DFT results

antimony substituted for silicon at the (114)[1-10] symmetrical tilt grain boundary in C11b-structured WSi2, substituting for Si 1.7 Å from the boundary plane, one solute atom per 0.82 nm² | DFT (r2SCAN) (remark: not checked against measurements) | segregation energy from a substitutional site in bulk WSi2 (negative if bound) -0.40 eV